[PBEsol] ScTaP2 (P-3m1), +2% biaxial strain in the (0001) plane: calculated energy band gap = 0.00 eV
[MACE-MPA-0 (machine-learned potential)] Cs2LiLuCl6 (R-3m): volume = 30.3 Å³/atom
[PBE] TaMoSTe₃ (P3m1, #156): electronic density of states near the Fermi level (within about 0.2 eV) = 0.634 states/eV per atom
[PBEsol0] ScGaAl₂N₄ (P3m1, #156): calculated Eg (direct) = 4.960 eV